r2SCAN+U gives BaLiO12Si4V2 (C2/m) a G of 55 GPa and an elastic modulus (E) of 143 GPa.
AMSET without the carriers' screening of phonons (r2SCAN's bands fitted to HSE06's, with spin-orbit coupling) gives kesterite Cu2SiTe4Zn (temperature: 600, bands: hse06, carriers: holes, doping: 19) a hole mobility at 600 K (AMSET) of 114 cm²/(V s), a hole mobility μ_h at 600 K along the second-highest-mobility axis (AMSET) of 109 cm²/(V s), a POP share of the total hole scattering rate at 600 K (pure crystal) of 88 %, an inverse hole lifetime due to polar phonons in the impurity-free crystal at 600 K of 29.8 per ps, an AMSET-calculated mobility at 600 K for a hole concentration of 10¹⁹ cm⁻³ of 77 cm²/(V s) and an AMSET electrical conductivity at 600 K for a hole concentration of 10¹⁹ cm⁻³ of 124 S/cm.
DFT (r2SCAN) predicts that CoFeGdNi3 (Amm2) has a ΔH_f of -0.19 eV per atom.
r2SCANh gives HgTi2O5 (P-1) a computed smallest valence-to-conduction band separation at the same k-point of 4.51 eV and a crystal density of 4.09 g cm⁻³.
DFT (r2SCAN) gives La3Ga2AlCr2O12 (I41/acd) a G of 80 GPa and an elastic modulus (E) of 207 GPa.
DFT (r2SCAN) predicts that CInNY3 (P6_3mc) has a ΔH_f of -0.98 eV per atom.
Boltzmann transport with scattering in proportion to the density of states (r2SCAN's bands fitted to HSE06's, with spin-orbit coupling) gives GaSTeTl (Fmmm) (temperature: 900, bands: hse06, doping: 19) a thermoelectric power for 10¹⁹ electrons/cm³ at 900 K in the DOS scattering model of -299 μV K⁻¹ and a thermoelectric power for 10¹⁹ holes/cm³ at 900 K in the DOS scattering model of 295 μV K⁻¹.
Boltzmann equation in PET-MAD, on a structure that the potential relaxed and DFT didn't gives AgLa3ScTa3O14 (R-3m) (temperature: 300) a directionally averaged lattice contribution to the thermal conductivity at 300 K (MLFF + BTE) of 2.74 W/(m·K), a lattice thermal conductivity (LTC) along the highest-LTC direction, MLFF-based BTE, 300 K of 2.80 W/(m·K), a LTC in the most thermally resistive direction at 300 K from the phonon Boltzmann equation with MLIP force constants of 2.62 W/(m·K), a lattice thermal conductivity anisotropy ratio κ_max/κ_min at 300 K (BTE, machine-learned potential) of 1.07, a MLIP-BTE average κ_lat at 300 K with no isotope scattering of 2.74 W/(m·K) and an average phonon linewidth-to-frequency ratio at 300 K from the Boltzmann transport equation with a machine-learned interatomic potential of 3.87 %.
DFT (r2SCAN) predicts that ZnHf2S4 (P-4m2) has a mean imaginary relative permittivity ε″ due to interband transitions in the 800–2500 nm range of 15.2, a spectrally averaged (700–1350 nm) volume-normalised absorption of a small nanosphere in water of 20.1 μm² per μm³ and a spectrally averaged (400–700 nm) volume-normalised absorption of a small nanosphere in water of 9.8 μm² per μm³.
hybrid DFT (HSE06) gives VO (vanadium(II) oxide) (Cmcm) a mean free path above which phonons carry half of the heat at 300 K (Boltzmann transport, HSE06) of 48.7 nm and a relative contribution of four-phonon processes to the scattering of heat-carrying modes at 300 K, from the Boltzmann transport equation with HSE06 of 4.0 %.
r2SCAN+U gives Mo2O5 (C2/c) a ΔH_f of -1.92 eV per atom.
DFT (r2SCAN) gives O11Y2Zr4 (Cm) an atomic volume of 12.2 A^3/atom.